Calculated properties

According to HSE06 on r2SCAN geometries, a metal with a share of the trapped electrons at an O vacancy holding one H (charge -1; with two electrons trapped on metals) in amorphous Ga-Zn-O with Ga:Zn = 2:1 (remark: such values missed their lab check; a learned potential made the glass; some sites may ionize in a larger cell; some sites include a lasting rearrangement of the glass) has a ⁷¹Ga nuclear quadrupole coupling constant C_Q (largest absolute value, 40 sites with Ga in that position) of 42.9 MHz, a standard deviation (1σ) of the magnitude of the ⁷¹Ga quadrupolar coupling constant C_Q over 40 sites where that atom is Ga of 6.8 MHz, a mean absolute quadrupolar coupling constant C_Q (e²qQ/h) of ⁷¹Ga over the 3 sites with 2 O and 1 H neighbours of 33.7 MHz, a mean magnitude of the ⁷¹Ga quadrupole coupling constant C_Q over the 32 sites bonded to 3 O of 25.2 MHz and a mean absolute quadrupolar coupling constant C_Q (e²qQ/h) of ⁷¹Ga over the 3 sites with 3 O and 1 H neighbours of 22.8 MHz.

At the HSE06 on r2SCAN geometries level, the nearest metal to an H on metal at an O vacancy holding two H (charge +2) in amorphous In-Ga-O with In:Ga = 1:1 (remark: such values missed their lab check; a learned potential made the glass; some sites aren't minima in HSE06) shows an absolute ⁷¹Ga C_Q (mean of 7 sites where that metal is Ga) of 19.5 MHz, a magnitude of the weakest ⁷¹Ga NMR quadrupolar coupling C_Q among 7 such Ga sites of 10.0 MHz, a ⁷¹Ga nuclear quadrupole coupling constant C_Q (largest absolute value, 7 sites with Ga in that position) of 26.6 MHz and a standard deviation (1σ) of the magnitude of the ⁷¹Ga quadrupolar coupling constant C_Q over 7 sites where that atom is Ga of 6.5 MHz.